DFT results

amorphous SiBCN with 8% H (modelled as Si28B24N54C8H10), one Ar atom, at one cell's lowest site, centred 3.13 Å from the nearest atom of the undisturbed glass, closest contact Ar to H 3.15 Å, at rest by r2SCAN+rVV10 (remark: the glass is a bond-switching model; bonds of the glass change; counted from a lower form of the glass) → Bader topological charge of Ar -0.02 e, greatest distance moved by any atom of the glass 0.76 Å, strain energy E$_{strain}$ of the host glass 0.01 eV
amorphous SiN:H containing 20 at.% hydrogen (modeled as Si$_{44}$N$_{62}$H$_{26}$), one Ar atom, TS, bottleneck of a single cell, ring of 7 Si + 7 N, center 1.12 Å from nearest unperturbed host atom, min. contact Ar–H 2.01 Å by r2SCAN+rVV10 (remark: the glass is a bond-switching model) → Bader topological charge of Ar -0.04 e, greatest distance moved by any atom of the glass 2.50 Å, strain energy E$_{strain}$ of the host glass 3.82 eV, residual deformation energy of the host after guest removal 0.15 eV